Crystal; Case; Theory; Remark; Result
gaseous SiF2(OMe)⁺; singlet, cation of: difluoro(methoxo)silicon; ωB97X-D3(BJ); -; "zero-point energy 1.357 eV; lowest harmonic wavenumber ν̃_min 93 1/cm; highest normal-mode frequency (harmonic) 3234 1/cm"
gaseous SeHBr⁺; doublet, cation of: bromohydridoselenium; ωB97X-D3(BJ); -; zero-point energy 0.224 eV
gaseous SiI(NMe2)⁻; doublet, anion of: (dimethylamido)iodosilicon; ωB97X-D3(BJ); -; zero-point energy 2.256 eV
gaseous CoF2(OH)⁻; quartet, anion of: difluoro(hydroxo)cobalt; ωB97X-D3(BJ); -; "zero-point energy 0.416 eV; lowest harmonic wavenumber ν̃_min 116 1/cm; highest normal-mode frequency (harmonic) 3915 1/cm"
gaseous MoCl5(NHMe)⁻; doublet, anion of: pentachloro(methylamido)molybdenum; ωB97X-D3(BJ); -; zero-point energy 1.661 eV
gaseous PCl2(OiPr)⁺; doublet, cation of: dichloro(isopropoxy)phosphine; ωB97X-D3(BJ); -; zero-point energy 2.817 eV
gaseous CrOCl2; name: dichlorooxochromium; ωB97X-D3(BJ); -; zero-point energy 0.158 eV
gaseous As2H4; name: diarsane; ωB97X-D3(BJ); -; "zero-point energy 0.874 eV; lowest harmonic wavenumber ν̃_min 69 1/cm; highest normal-mode frequency (harmonic) 2262 1/cm"
gaseous TaCl4(NEt2)⁺; doublet, cation of: tetrachloro(diethylamido)tantalum; ωB97X-D3(BJ); the ion is at best metastable; zero-point energy 3.936 eV
gaseous AuCl(PH3)⁻; doublet, anion of: chloro(phosphine)gold; ωB97X-D3(BJ); the ion may have a lower form; "zero-point energy 0.662 eV; lowest harmonic wavenumber ν̃_min 71 1/cm; highest normal-mode frequency (harmonic) 2466 1/cm"
gaseous TeHF; name: fluorohydridotellurium; ωB97X-D3(BJ); -; zero-point energy 0.219 eV
gaseous Os(OH)2⁺; doublet, cation of: dihydroxoosmium; ωB97X-D3(BJ); a ground state's spin is unsure; "zero-point energy 0.741 eV; lowest harmonic wavenumber ν̃_min 69 1/cm; highest normal-mode frequency (harmonic) 3766 1/cm"